Simulation summary

## Ac2IrBi (space group Fm-3m), no spin
r2SCAN results
cell volume per atom: 30.8 Å3/atom

## TiCsCl₄ (space group P4/mbm)
r2SCAN+U+rVV10 results
cell volume per atom: 29.2 Å3/atom